Task: estimate the SOGGA11-X result for triclinic CaAsP<sub>2</sub> (space group No. 2).
Answer: calculated E<sub>g</sub> 2.66 eV